Simulation summary

Within DFT (r2SCAN), Ni substituting for Cu at the coincidence interface of Al-terminated θ-CuAl2(001) with O-terminated α-quartz SiO2(0001) (substituting for Cu 2.3 Å from the interface plane, one solute atom per 1.08 nm², matched at 3:5 surface cells, rotated by 15°, SiO2 strained by 3.5% and -0.4%) (remark: not checked against measurements; an idealized interface, with no sites tried inside the SiO2; the partner has distorted) is found to have a segregation energy from a substitutional site in bulk CuAl2 (negative if bound) of -0.11 eV. Within r2SCAN+rVV10, Co_Cu at the θ-CuAl2(001) (Al-terminated)/bilayer-graphene coincidence interface (one solute atom per 1.08 nm², matched at 3:20 surface cells, rotated by 15°, graphene strained by 3.5% and -0.4%) (remark: not checked against measurements; an idealized interface, with no sites tried inside the graphene) is found to have a segregation energy from a substitutional site in bulk CuAl2 (negative if bound) (most stable site) of -0.09 eV. Within DFT (r2SCAN), Mn substituted on the Cu sublattice at the Al-terminated θ-CuAl2(001) ‖ Ta-terminated WC-type TaN(0001) coincidence interface (solute occupying the most open Cu site, one per 1.08 nm², surface cells matched 3:15, rotated by 15°, TaN strained 0.1% and -3.7%) (remark: not checked against measurements; an idealized interface, with no sites tried inside the TaN) is found to have a segregation energy from a substitutional site in bulk CuAl2 (negative if bound) of -0.40 eV. Pd substituting for Al at the (211) twin boundary in θ-CuAl2 (substituting on the most open Al site, one solute atom per 0.74 nm²) was studied in DFT (r2SCAN) (remark: not checked against measurements), where its segregation energy from a substitutional site in bulk CuAl2 (negative if bound) equals -0.39 eV. W substituting for Al at the coincidence interface of Al-terminated θ-CuAl2(001) with Ti(0001) (in place of the most compressed Al, solute density 1 per 1.08 nm², commensurate at 3:15 surface cells, rotated through 15°, Ti lattice strained by 0.1% and -3.6%) was studied in DFT (r2SCAN) (remark: not checked against measurements; an idealized interface, with no sites tried inside the Ti; the partner has distorted; the host has moments that may be an artifact; the interface was relaxed in a higher electronic state), where its segregation energy from a substitutional site in bulk CuAl2 (negative if bound) equals -0.06 eV.